Computed values

With r²SCAN-L, we obtain for HfZrIr2Ni2 (Pm) (remark: doubtful: it includes the strain energy of another functional's geometry) a ΔE_mix vs. Cmcm HfIrNi and Cmcm ZrIrNi of 1.071 meV/atom.